Calculated properties

DFT-r2SCAN predicts that BaAu3Si2 (C2/m) has a dNN(Au–Si) of 2.40 Å and a dNN(Ba–Au) of 3.37 Å. DFT-r2SCAN predicts that Zn2In (P6_3/mmc) has a first-neighbor distance r(Zn–Zn) of 2.51 Å and a dNN(Zn–In) of 3.02 Å. r2SCAN+U+rVV10 gives C2H7FeO8P (P2_1/c) a dNN(H–O) of 0.98 Å, a dNN(H–C) of 1.09 Å, a dNN(C–O) of 1.25 Å, a dNN(P–O) of 1.49 Å and a dNN(Fe–O) of 2.07 Å. DFT-r2SCAN gives Zr2PTe (P6_3/mmc) a dNN(Zr–P) of 2.58 Å and a dNN(Zr–Te) of 3.02 Å. DFT-r2SCAN predicts that ZrTi3Pd12 (P4/mmm) has a dNN(Ti–Pd) of 2.74 Å, a first-neighbor distance r(Pd–Pd) of 2.75 Å and a dNN(Zr–Pd) of 2.77 Å. DFT-r2SCAN gives Y2Zn2Ga3 (Cmcm) a first-neighbor distance r(Ga–Ga) of 2.43 Å, a dNN(Zn–Ga) of 2.49 Å and a dNN(Y–Ga) of 3.05 Å. DFT-r2SCAN predicts that HfPd14Cu (P4/mmm) has a dNN(Pd–Cu) of 2.74 Å, a first-neighbor distance r(Pd–Pd) of 2.74 Å and a dNN(Hf–Pd) of 2.75 Å. DFT-r2SCAN predicts that Mg2ZrCu (I4/mmm) has a dNN(Zr–Cu) of 2.70 Å, a dNN(Mg–Cu) of 2.77 Å and a first-neighbor distance r(Mg–Mg) of 3.14 Å. DFT-r2SCAN predicts that Li3Nd2(BO3)3 (P2_1/c) has a dNN(B–O) of 1.37 Å, a dNN(Li–O) of 1.91 Å and a dNN(Nd–O) of 2.41 Å. DFT-r2SCAN gives Pd2Au3Al2 (C2/m) a dNN(Pd–Al) of 2.61 Å and a dNN(Au–Al) of 2.66 Å. DFT-r2SCAN gives HfTiAg2 (P4mm) a dNN(Ti–Ag) of 2.80 Å, a first-neighbor distance r(Ag–Ag) of 2.84 Å and a dNN(Hf–Ag) of 2.90 Å. DFT-r2SCAN gives CuGeO3 (Pbam) a dNN(Ge–O) of 1.74 Å and a dNN(Cu–O) of 1.93 Å. DFT-r2SCAN gives Fe5Co2Ni3 (C2/m) a dNN(Fe–Ni) of 2.38 Å and a dNN(Fe–Co) of 2.43 Å. r2SCAN+U predicts that iron(II) ultraphosphate (P2_1/c) has a dNN(P–O) of 1.45 Å and a dNN(Fe–O) of 2.07 Å. DFT-r2SCAN gives Mg5Rh4Ag (P4/mmm) a dNN(Mg–Rh) of 2.63 Å and a dNN(Mg–Ag) of 2.85 Å. r2SCAN+rVV10 gives Fr2PdCl5 (P4/mmm) a dNN(Pd–Cl) of 2.34 Å and a dNN(Fr–Cl) of 3.62 Å. DFT-r2SCAN predicts that La2MoC2 (P4_2/mnm) has a dNN(Mo–C) of 2.07 Å and a dNN(La–C) of 2.54 Å. DFT-r2SCAN gives Pd4Au4Sn (I4/mmm) a dNN(Pd–Au) of 2.78 Å and a dNN(Pd–Sn) of 2.78 Å. r2SCAN+rVV10 gives K2ZnGeBr6 (R3) a dNN(Zn–Br) of 2.33 Å, a dNN(Ge–Br) of 2.54 Å and a dNN(K–Br) of 3.27 Å. DFT-r2SCAN predicts that Ra2YbAmO6 (Fm-3m) has a dNN(Am–O) of 2.13 Å, a dNN(Yb–O) of 2.21 Å and a dNN(Ra–O) of 3.07 Å. DFT-r2SCAN gives Nb2IrZn (Pmmm) a first-neighbor distance r(Nb–Nb) of 2.69 Å and a dNN(Ir–Zn) of 2.76 Å. DFT-r2SCAN predicts that Cu6AuZn12 (R-3) has a first-neighbor distance r(Zn–Zn) of 2.56 Å, a dNN(Cu–Zn) of 2.59 Å and a dNN(Au–Zn) of 2.72 Å. DFT-r2SCAN predicts that BaPd6Ga12 (R-3m) has a dNN(Pd–Ga) of 2.51 Å and a dNN(Ba–Ga) of 3.34 Å. DFT-r2SCAN gives Sr2BeP2 (Cmc2_1) a dNN(Be–P) of 2.13 Å and a dNN(Sr–P) of 3.02 Å. r2SCAN+rVV10 predicts that KSbPo2 (C2/c) has a dNN(Sb–Po) of 2.91 Å and a dNN(K–Po) of 3.48 Å. DFT-r2SCAN gives Pd2Cu2Au (C2/m) a first-neighbor distance r(Cu–Cu) of 2.59 Å, a dNN(Pd–Cu) of 2.62 Å and a dNN(Cu–Au) of 2.69 Å. DFT-r2SCAN predicts that ScCuZn3 (P2_1/m) has a dNN(Cu–Zn) of 2.41 Å and a dNN(Sc–Cu) of 2.69 Å. DFT-r2SCAN gives Y3Ni7B2 (P6_3/mmc) a dNN(Ni–B) of 2.03 Å, a first-neighbor distance r(Ni–Ni) of 2.51 Å and a dNN(Y–Ni) of 2.90 Å. r2SCAN+rVV10 predicts that C4H4BrCsN2O3 (P2_1/c) has a dNN(N–H) of 1.03 Å, a dNN(C–H) of 1.09 Å, a dNN(C–O) of 1.22 Å, a dNN(H–Br) of 2.28 Å and a dNN(Cs–O) of 3.06 Å. DFT-r2SCAN gives Y5Rh2Bi (I4/mcm) a dNN(Y–Rh) of 2.89 Å and a dNN(Y–Bi) of 3.34 Å. DFT-r2SCAN predicts that HfAuIn (I4/mmm) has a first-neighbor distance r(In–In) of 2.80 Å and a dNN(Hf–Au) of 2.87 Å. r2SCAN+rVV10 gives Sr2InGeTe5 (Cmc2_1) a dNN(Ge–Te) of 2.68 Å, a dNN(In–Te) of 2.75 Å and a dNN(Sr–Te) of 3.33 Å.